Calculated properties

r²SCAN predicts that orthorhombic Li5NbO4 (No. 62) has an average volume per atom of 9.0 Å³/atom.
r2SCAN+rVV10 predicts that rhombohedral ZnGa2As2 (No. 160) has an average volume per atom of 21.7 Å³/atom.